Calculated properties

compound, space group, case, method, remark, result
non-crystalline InGaZnO4 formed by cooling at 3 kelvin per picosecond, -, "O atom (bonded to 1 In, 1 Ga and 1 Zn; 3.17 Å from the defect) at interstitial H (charge +1; as a hydroxyl; nearest metals Zn at 2.4 Å, Zn at 2.5 Å, In at 2.6 Å, In at 2.8 Å and Ga at 3.3 Å)", HSE06 on r2SCAN geometries, such values missed their lab check; a learned potential made the glass, ¹⁷O C_Q -4.06 MHz
bare α-Al2O3(0001), -, "C atom (bonded to H and 2 C, and to Al of the surface) of intact adsorbed benzene, coverage 0.73 per nm²", r2SCAN ΔSCF on r2SCAN+rVV10 geometries, -, "C 1s binding energy (referenced to the vacuum level of the adsorbate-free surface, calibrated to one measured line) 290.57 eV"
Zn-site Ge with added H close to the a-Al2O3/a-InGaZn4O7 interface, -, distance from interface 1 into the amorphous InGaZn4O7: 2.3 Å, HSE06, one site in one model; its depth differs with its charge; not checked against measurements, "detachment energy of hydrogen as a free atom when the Fermi level lies at the valence band edge of amorphous InGaZn4O7 4.17 eV; energy released on binding a free H atom, with the Fermi level at mid-gap of amorphous InGaZn4O7 2.93 eV"
alpha-quartz SiO2, P3221, "C on O's site next to C on O's site, charge -1, spin 1/2, about C1 symmetry, nucleus: Si with 3 O at 1.63 to 1.66 Å and 1 C at 1.80 Å, 2.83 Å from the atom with the most spin", DD-PBE0 on HSE06 geometries, the isotropic part lacks core polarization, isotropic hyperfine interaction with the ²⁹Si nucleus 30.0 MHz; anisotropic HF interaction constant b for ²⁹Si (defined by A∥ = a + 2b) -2.62 MHz
amorphous In-Ga-Zn oxide (In:Ga:Zn = 2:1:1), -, "Zn atom (bonded to 4 O; 3.72 Å from the defect) at an O vacancy (charge +2; the missing O was bonded to 2 In and 1 Ga; nearest metals In at 2.2 Å, Ga at 2.7 Å, Zn at 2.7 Å, In at 2.7 Å and Zn at 3.0 Å)", r2SCAN, "not checked against measurements; a learned potential made the glass; without the cell's charged background, about 0.2 eV higher per unit of positive charge; with the core hole its sign may differ", "Zn 1s BE shift (initial state only) vs. mean Zn BE of the defect-free film 0.09 eV; ΔE_B(Zn 1s, initial state) with respect to the same site in the defect-free cell 0.09 eV"
anatase (TiO2), -, W in an interstitial position (W_{i}), DD-RSH-CAM, "a lower state may be missing; spin-orbit coupling matters here, and is left out; less sure for a partly filled d or f shell; an unsure finite-size correction; this method missed its lab check", (+4/+6) transition level above the valence band 3.40 eV; (+4/+6) transition level below the conduction band 1.26 eV
AlH adsorbed on Al-terminated Al3Ta(110), -, -, optB88-vdW//rev-vdW-DF2, the same calculation in rev-vdW-DF2 missed its lab check, formation energy from bulk Al and gaseous H2 0.37 eV
NaCl-type MgO with 1 Be substituted for Mg per 16 formula units, -, "epitaxial (001) film, 0% in-plane biaxial strain, R3m symmetry, axes a_pc ≤ b_pc", PBEsol on r2SCAN+rVV10 geometries, not checked against measurements, average a-axis dynamical effective charge of oxygen -1.97 e; mean Born charge of oxygen in the b direction -1.97 e; mean Z*_cc(O) -1.97 e
monoclinic ZrO2, P21/c, "vacancy of O next to a vacancy of Zr, charge -2, on the O site with 3 Zr at 2.05 to 2.16 Å, atom: Zr with 6 O at 1.93 to 2.27 Å, 2.3 Å from the defect", r2SCAN ΔSCF, "such values missed their lab check, which had only other elements", Zr 3d XPS chemical shift relative to the defect-free host -0.45 eV; initial-state term of ΔE_B(Zr 3d) (defective minus perfect crystal) -0.47 eV; final-state term of the Zr 3d CLS (referenced to the defect-free bulk) 0.02 eV
reaction EtCpH* → (EtCp)* + H* on Al/Ni-terminated NiAl(110), -, EtCpH: 1-ethylcyclopentadiene, rev-vdW-DF2, -, "C-H bond length in the transition state (breaking bond) 1.57 Å; ν_imag of the transition state (magnitude, slab frozen) 474 cm-1; q_ads(TS), net Bader charge -0.39 e; ZPVE correction to the forward barrier height -0.20 eV"
Mo, "Im-3m, No. 229", "free-standing (111) nanofilm (thickness 2.28 nm), 25 monolayers, 300 K, transport along [1-21]", PBEsol + non-self-consistent spin-orbit coupling on rescaled r2SCAN geometries, not checked against measurements, ballistic conductance normalised to width 14.5 G₀/nm; Sharvin conductance per unit area 0.499 ×10¹⁵ S/m²; ballistic conductance per unit area normalised by its bulk value 0.394; CRTA conductivity divided by the bulk value at identical τ 0.151
adsorbed CH3CH(CH3)NCHCH3 on Si-terminated CoSi2(111), -, -, RPBE//rev-vdW-DF2, the same calculation in rev-vdW-DF2 missed its lab check, "adsorption energy (negative values indicate binding) 0.18 eV; E_form (ref. CH4(g), NH3(g), H2(g)) 5.41 eV"
single Zn impurity atom in fluorosilicate glass (FSG) (SiOF) with 7% F, -, "charge state q = +2, lowest-energy site per supercell, averaged over supercells", r2SCAN, the glass is a bond-switching model, Bader charge of Zn 1.44 e; net spin magnetization 0 μ_B
Cu(111) with a terrace Cl density of 4.6 per nm², -, "etch step *CuCl + *Cl → CuCl2(g) (the Cu is an adatom, and takes Cl from the terrace), cell area 0.88 nm²", rev-vdW-DF2//r2SCAN+rVV10, not checked against measurements; its electronic state is in doubt; the open-shell product is less sure, ΔE_rxn (to separated products) 2.65 eV; desorption energy (E_des) of the gas-phase product 3.01 eV
pristine Ru(0001), -, "reaction [C5H9O2]* + HfCl4 → Cl* + [C5H9O2]HfCl3* at a full inhibitor layer of pivalic acid (bound by tBuCOOH → C5H9O2* + ½ H2; 3.8 per nm²), less one molecule per cell,, 1.57 nm² supercell, gas pressure 10 Pa", transition-state theory on optB88-vdW//r2SCAN+rVV10, not checked against measurements; an upper limit; other bonds change too; with estimated vibrations, "log10 of the net rate per site in s⁻¹ at 150 °C, ignoring competing reactions 4.2; log10 of the net rate per site in s⁻¹ at 250 °C, ignoring competing reactions 4.1; log10 of the net rate per site in s⁻¹ at 350 °C, ignoring competing reactions 4.0"
BN, "P6_3/mmc, No. 194", "layered hexagonal structure, in tension along [0001], other stresses relaxed", r2SCAN+rVV10, -, [2-1-10] lateral strain at a longitudinal tensile strain of 1% 0.0 %; [2-1-10] lateral strain at a longitudinal tensile strain of 2.5% 0.0 %; [2-1-10] lateral strain at a longitudinal tensile strain of 5% 0.0 %; [2-1-10] lateral strain at a longitudinal tensile strain of 7.5% 0.0 %; [2-1-10] lateral strain at a longitudinal tensile strain of 10% 0.0 %; [2-1-10] lateral strain at a longitudinal tensile strain of 12.5% 0.0 %